First-principles data

formula, symmetry, system, functional, remark, mean size of an atom's magnetic moment [μB], largest size of an atom's magnetic moment [μB]
Al3V, I4/mmm, "randomly placed Al vacancies, D022 structure, 6.2 per 100 lattice sites, or 8% of the Al sites, begun with parallel moments", GGA-PBEsol, "some moments ended antiparallel, which may not be the lowest order; a cell changed shape, which a film might not allow", 0.07, 1.50
hexagonal Co, P63/mmc, "phosphorus atoms randomly occupying cobalt lattice sites, 6.2 per 100 lattice sites, begun with parallel moments", r2SCAN on PBEsol geometries, this functional tends to overestimate metals' moments, 1.61, 1.84
cubic CoSi, P213, "vacancies created by randomly removing Si atoms, 12.0 per 100 lattice sites, or 24% of the Si sites, begun with parallel moments", r2SCAN on PBEsol geometries, this functional tends to overestimate metals' moments, 0.45, 1.73
amorphous FeSi2 (a-FeSi2), -, "melt-quenched, begun with parallel moments", GGA-PBEsol, a learned potential made the glass, 0.01, 0.41